Calculated properties

PBEsol gives Si with 1 Al, 1 H and 1 extra Si added (charge state +2, configuration 833735) an energy from the start of 1.04 eV.